[LAK] GeCO4 [Cc] (remark: doubtful): hole mass (harmonic mean over directions) = 3.572 m_e
[rev-vdW-DF2] Pb2HgI6 [P3m1]: volume = 40.6 Å³/atom
[rev-vdW-DF2] GeSb2S4, sheet, on the lattice of GeSb2Se4 (remark: doubtful): work function = 6.37 eV
[DFT-LDA] MgGeO2 [C2/m] (remark: doubtful: the k-points may have missed a band edge, or a crossing of bands): mean electron effective mass = 0.57 m_e
[PET-OMat-S (machine-learned potential)] HfW2Si6 [C2/m] (remark: without LO-TO splitting): highest zone-center phonon frequency = 393 cm-1
[DFT-LDA] InGa2PAs2 [P3m1]: bulk modulus = 71 GPa
[PW91] SnHfO4 [Cmmm]: calculated smallest direct gap = 2.409 eV
[GGA-PBE] Ta3Nb3Ge2 [R32], +1.5% uniaxial strain along [0001], other dimensions held: density of states within about 0.2 eV of the Fermi level = 1.216 states/eV per atom
[GGA-PBEsol] CsLaO2 [P63/mmc]: hole mass (harmonic mean over directions) = 1.512 m_e
[PET-OMAD-S (machine-learned potential)] germanium monosulfide [R3m] (remark: without LO-TO splitting): highest zone-center phonon frequency = 177 cm-1
[GGA-PBE] PbCd2S2Se [P3m1] (remark: doubtful): hole mass (harmonic mean over directions) = 1.306 m_e
[GGA-PBEsol] Zr5C2N3 [R-3m]: volume = 12.2 Å³/atom
[GGA-PBE] rhodium aluminide [P-6m2] (remark: without LO-TO splitting): highest zone-center phonon frequency = 352 cm-1
[PBE0] ScYAlN3 [P3m1]: calculated band gap = 2.09 eV
[GGA-PBE] TiNbCo4 [F-43m]: net magnetic moment = 0.22 μB/atom
[GFN1-xTB (tight binding)] W2SSe3 [P3m1]: volume = 18.3 Å³/atom